Computed values

Calculations on an O atom (bonded to 1 Al at 1.89 Å, 1 W at 2.01 Å and 1 Hf at 2.09 Å; bonded to the added Al; 2.0 Å into the monoclinic HfO2(010) from the electrode's outer plane) at Al on Hf's site (3.0 Å into the monoclinic HfO2(010) from the electrode's outer plane) in a stack of W(110)/monoclinic HfO2(010)/W(110) with an excess of 5.6 O atoms nm⁻² with r2SCAN ΔSCF (remark: atoms' shifts narrowly missed their lab check; one small model of the interface; the shift's zero is unsure by a few tenths of an eV) yield a core-level O 1s binding-energy shift (relative to the mean line 3 to 5.5 Å from the metal in the monoclinic HfO2(010) without the defect) of -0.96 eV. With LAK ΔSCF on r2SCAN geometries, we obtain for an O atom (bonded to 1 Si at 1.65 Å and 3 W at 2.17 to 2.25 Å; 1.4 Å outside the electrode's outer plane) in a stack of a-SiO2 between two W(110) contacts (1.8 extra O/nm²) (remark: atoms' shifts narrowly missed their lab check; one small model of the interface; the stack has a lower, rebuilt form; the shift's zero is unsure by a few tenths of an eV) a core-level O 1s binding-energy shift (relative to the mean line 3 to 5.5 Å from the metal in the amorphous SiO2) of -0.40 eV. With r2SCAN ΔSCF on r2SCAN+rVV10 geometries, we obtain for an O atom (bonded to C; O-C 1.18 Å) of intact adsorbed CoCp(CO)2 on clean CoSi2(111) surface with Si–Co–Si trilayer termination (coverage 0.91 per nm²) (remark: not checked against measurements; partly dissociated, with a bond stretched by over 18%) a core-level O 1s binding-energy shift (relative to O bonded to C in gaseous CoCp(CO)2, after adding the adsorbate-free surface's work function) of -2.59 eV, an initial-state part of the O 1s shift (relative to O bonded to C in gaseous CoCp(CO)2, after adding the adsorbate-free surface's work function) of 0.20 eV and a final-state (screening) part of the O 1s shift (relative to O bonded to C in gaseous CoCp(CO)2, after adding the adsorbate-free surface's work function) of -2.79 eV. Calculations on an O atom (in CO; bonded to C; one of 2 alike) of reacted dicobalt hexacarbonyl tert-butylacetylene (split into C10H9Co2O4 (on Al and Ru), 2 × CO (on Ru) and H (on Ru)) on clean RuAl(110) (coverage 1.00 per nm²) with r2SCAN ΔSCF on r2SCAN+rVV10 geometries (remark: not checked against measurements; other products may be lower) yield a core-level O 1s binding-energy shift (relative to O bonded to C in gaseous CCTBA, after adding the adsorbate-free surface's work function) of -3.13 eV, an initial-state part of the O 1s shift (relative to O bonded to C in gaseous CCTBA, after adding the adsorbate-free surface's work function) of -0.80 eV and a final-state (screening) part of the O 1s shift (relative to O bonded to C in gaseous CCTBA, after adding the adsorbate-free surface's work function) of -2.33 eV. With HSE06 ΔSCF, we obtain for an O atom (bonded to 1 Si at 1.64 Å and 2 Hf at 2.14 to 2.16 Å; 0.4 Å into the amorphous SiO2 from the SiO2/HfO2 interface nearest the channel's upper face) in a stack of La-doped HfO2/SiO2 gate stack on Si(001) (remark: atoms' shifts narrowly missed their lab check; one small model of the interface) a core-level O 1s binding-energy shift (relative to the mean line inside the amorphous SiO2 on the channel's upper face) of -0.46 eV. With HSE06 ΔSCF, we obtain for an O atom (bonded to 1 H at 1.01 Å, 1 Ga at 1.97 Å and 2 In at 2.17 to 2.42 Å; bonded to the added H; 4.1 Å into the amorphous InGaZnO4 from the interface) at Sn on Ga's site with added H (charge +2; 3.1 Å into the amorphous InGaZnO4 from the interface) in a stack of a-SiO2 on a-InGaZnO4 (remark: atoms' shifts narrowly missed their lab check; one small model of the interface) a core-level O 1s binding-energy shift (relative to the same atom without the defect) of 2.35 eV. With RPBE ΔSCF on r2SCAN+rVV10 geometries, we obtain for an O atom (bonded to 3 Ru of the surface; one of 2 alike) of reacted RuO4 (split into O2Ru (on Ru) and 2 × O (on Ru)) on uncovered (0001) face of ruthenium (coverage 0.99 per nm²) (remark: not checked against measurements; other products may be lower) a core-level O 1s binding-energy shift (relative to O bonded to Ru in gaseous RuO4, after adding the adsorbate-free surface's work function) of -3.95 eV. Calculations on an O atom (neighbours Ga at 1.80 Å (which has 4 O), Zn at 2.02 Å (4 O), Zn at 2.02 Å (5 O)) in amorphous Ga-Zn oxide (Ga:Zn = 1:2) (defect-free, quenched sample 2) with HSE06 ΔSCF on r2SCAN geometries (remark: not checked against measurements; a learned potential made the glass) yield a core-level O 1s binding-energy shift (relative to its element's mean in the defect-free film) of -0.03 eV. Calculations on an O atom (neighbours Ga at 1.81 Å (which has 5 O), Ga at 1.90 Å (6 O), Ga at 2.23 Å (5 O)) in amorphous Ga2O3 (defect-free, quenched sample 3) with r2SCAN ΔSCF (remark: not checked against measurements; a learned potential made the glass) yield a core-level O 1s binding-energy shift (relative to its element's mean in the defect-free film) of -1.10 eV. Calculations on the Si_Hf-O_i complex in ordered Hf0.5Zr0.5O2 (space group Pc) (polar orthorhombic phase, Hf and Zr in alternate (001) planes, charge 0, atom: O with 1 O at 1.44 Å, 1 Si at 1.74 Å and 1 Zr at 2.80 Å, part of the defect) with PBEsol ΔSCF on r2SCAN geometries (remark: such values missed their lab check) yield a core-level O 1s binding-energy shift (relative to the mean over O's sites in the perfect crystal) of 1.75 eV. With LAK ΔSCF on r2SCAN geometries, we obtain for an O atom (neighbours In at 2.03 Å (which has 5 O), In at 2.07 Å (6 O), In at 2.14 Å (6 O); 3.11 Å from the defect) at an O vacancy holding one H (charge +1; as H on metal; the missing O was bonded to 3 In and 1 Zn; nearest metals In at 2.0 Å, In at 2.3 Å, In at 2.5 Å, Zn at 2.6 Å and Zn at 2.6 Å) in a-In-Zn-O (cation ratio In:Zn = 1:1) (remark: not checked against measurements; a learned potential made the glass; without the cell's charged background, about 0.2 eV higher per unit of positive charge) a core-level O 1s binding-energy shift (relative to its element's mean in the defect-free film) of -0.29 eV. With r2SCAN ΔSCF on HSE06 geometries, we obtain for an O atom (bonded to 2 Si at 1.62 Å with an angle of 171°; 2.2 Å from the defect's centre; 2.0 Å into the amorphous SiO2 from the interface) at an O vacancy (charge 0; 1.4 Å into the amorphous SiO2 from the interface) in a stack of model 2 of the SiO2/Si(001) interface (remark: atoms' shifts narrowly missed their lab check; one small model of the interface) a core-level O 1s binding-energy shift (relative to the same atom without the defect) of -0.21 eV.